{"formula": "hydroxylated monoclinic HfO2(-111), with 2.3 terminal OH and 2.3 bridging OH per nm²", "case": "C atom (in C13H17HfO; bonded to 3 H and O) of the adsorbed product of the step O-H* + Hf(MeCp)2Me(OMe) → O-Hf(MeCp)2(OMe)* + CH4, coverage 0.76 per nm²", "xc": "r2SCAN ΔSCF on r2SCAN+rVV10 geometries", "remark": "its lab check passed, but had no case like this; the product may have lower forms", "C 1s BE (vs. E_vac of the adsorbate-free surface, one-point calibration to experiment) [eV]": 291.31}
{"formula": "low-cristobalite SiO2 (101) facet terminated by single silanols at 4.9/nm²", "case": "C atom (bonded to 3 H and Al) of intact adsorbed AlMeCl2, coverage 0.61 per nm²", "xc": "PBEsol ΔSCF on r2SCAN+rVV10 geometries", "remark": "its lab check passed, but had no case like this", "C 1s BE (vs. E_vac of the adsorbate-free surface, one-point calibration to experiment) [eV]": 289.10}
{"formula": "Ru(0001), with a quarter layer of O in hcp hollows (2×2)", "case": "C atom (bonded to O and W; one of 3 alike) of intact adsorbed W(CO)6, coverage 0.99 per nm²", "xc": "RPBE ΔSCF on r2SCAN+rVV10 geometries", "remark": "its lab check passed, but had no case like this; at best metastable, as a reacted form is lower", "EB(C 1s) (EF = 0, calibrated to one experimental line) [eV]": 285.94}
{"formula": "hydroxyl-covered (0001) face of alpha-Al2O3 bearing 15.3 bridged OH groups per square nanometre", "case": "C atom (in CH3; bonded to 3 H, and to O of the surface) of reacted CH2 (turned into CH3 (with H from the slab, on O)), coverage 0.73 per nm²", "xc": "PBEsol ΔSCF on r2SCAN+rVV10 geometries", "remark": "other products may be lower", "C 1s BE (vs. E_vac of the adsorbate-free surface, one-point calibration to experiment) [eV]": 290.22}
{"formula": "0.5 ML O(3-fold hollow)/Mo(110)-(2×1)", "case": "C atom (in C5HF6O2; bonded to 3 F and C; one of 2 alike) of reacted hexafluoroacetylacetone (enol) (split into C5HF6O2 (on Mo) and H (on O)), coverage 0.89 per nm²", "xc": "PBEsol ΔSCF on r2SCAN+rVV10 geometries", "remark": "its lab check passed, but had no case like this; other products may be lower", "EB(C 1s) (EF = 0, calibrated to one experimental line) [eV]": 291.03}